First-principles data

SevenNet-l3i5 (machine-learned potential) run on Ba₃La₃YO₉ [R3, no. 146] finished: bulk modulus = 89 GPa
SevenNet-0 (machine-learned potential) run on W6Co3NiAl6 [P-6] finished: bulk modulus = 184 GPa